Ge-site S in zinc blende Ge0.5Si0.5 was studied in r2SCAN with HSE06 band edges (remark: further charges may be stable), where its unpaired electrons (charge +2) equals 0.00, its unpaired electrons (charge +1) equals 1 and its unpaired electrons (charge 0) equals 0.00.